Computed values

At the PBEsol level, KCu2H3O2(SeO4)2 (space group C2/m) shows a magnitude of the largest tight-binding hopping matrix element of the frontier d bands of 0.080 eV, a variation in orbital energy among the frontier d orbitals of 0.00 eV, a frontier d-band width of 0.48 eV and an electronic dimensionality from the connectivity of the dominant hopping integrals of 1.